DFT results

compound, symmetry, case, functional, remark, E_vac − E_F [eV], expt.
Mg2Sc2Pt3, R-3m, "(11-20) surface, 9.1 Å film", DFT (r2SCAN), -, 3.7, -
RuCo2Ni2Al5, Cm, "(11-20) surface, 6.1 Å film", HISS, -, 4.9, -
MgCN2, R-3m, "(10-10) surface, 7.5 Å film", DFT (PBEsol), -, 4.3, -
Ir5Rh, Amm2, "(110) face, film thickness 3.5 Å", GAM, -, 4.9, -
YRh3P, I4mm, "(100) face, film thickness 3.9 Å", SG4, -, 4.1, -
Ta2SnSe4, Imm2, "(100) face, film thickness 3.4 Å", DFT (r2SCAN), -, 4.7, -
NiAg2Cu4, I4mm, "(100) surface, 5.5 Å film", r²SCAN+rVV10, "doubtful: the cells may differ in a second way, such as a distortion that only some of them made, so their differences needn't come from the stated change", 4.5, -
Sr8Ag, I4/mmm, "(101) surface, 8.4 Å film", hybrid DFT (HSE06), -, 2.5, -
HfTaSi, I4/mmm, "(001) face, film thickness 14.5 Å", vdW-DF-cx, -, 3.5, -
Co2Pd2Ni, I4mm, "(110) face, film thickness 7.4 Å", HSEsol, -, 4.6, -
Y2IrSi, Amm2, "(010) face, film thickness 10.3 Å", DFT (PBEsol), -, 3.7, -
SrCa2Al, -, "slab model of the (110) surface, thickness ≈ 8 Å, indices referred to the ordered cell, Y substituted for the outermost Ca", rMS-RPBEl, -, 3.0, -
IrIn3, Pnma, "(100) face, film thickness 3.7 Å", HSEsol, -, 3.6, -
UNI, P4/nmm, "two-dimensional structure, 1-layer-thick film", BEEF-vdW, doubtful, 4.7, -
Ni3Ge, -, "slab model of the (100) surface, around 9 angstroms thick, outermost nickel swapped out for ruthenium", DFT (r2SCAN), -, 4.9, -
CdTe, Pmmn, "(001) surface, 13.8 Å film", PBEsol+D3, -, 4.3, CdTe (F-43m): work function = 5.7 eV (p-type)
BaIr, P63/mmc, "(11-20) face, film thickness 5.3 Å", DFT (r2SCAN), doubtful, 1.7, -
PrRh2Si2, I4/mmm, "(100) face, film thickness 4.0 Å", vdW-DF2, -, 4.4, -
Ba2Ir3O8, C2/m, "(110) face, film thickness 5.6 Å", r²SCAN+D3(BJ)-ATM, -, 3.2, -
ZrRh3Ge2, P63/mmc, "(10-10) face, film thickness 7.3 Å", r²SCAN+SOC, -, 4.7, -
Cr5NiS8, P-1, "(010) face, film thickness 10.3 Å", DFT (PBEsol), not the ground state; doubtful, 5.3, -
ZrCuGa, P-6m2, "(11-20) surface, 8.3 Å film", DFT (PBEsol), "doubtful: the cells may differ in a second way, such as a distortion that only some of them made, so their differences needn't come from the stated change", 4.4, -
Pt3Ag2, P-3m1, "(10-11) surface, 9.4 Å film", r²SCAN+SOC, -, 4.9, -
Ti2GaC MAX phase, P63/mmc, "(11-20) face, film thickness 7.6 Å", r²SCAN+SOC, -, 3.1, -